Computed values

Mg3Se2Te in P3m1 / SevenNet-0 (machine-learned potential) / volume: 29.2 Å³ per atom